DFT results

compound  symmetry  functional  reflectivity difference ΔR between polarisations at λ = 633 nm [points]  ⟨ε2^inter⟩ (λ = 800–2500 nm)  average C_abs/V of a small sphere in water (λ = 700–1350 nm) [μm² per μm³]  average C_abs/V of a small sphere in water (λ = 400–700 nm) [μm² per μm³]
LiCu2AlS4  I-4  r2SCAN meta-GGA  2  8.7  28.8  10.2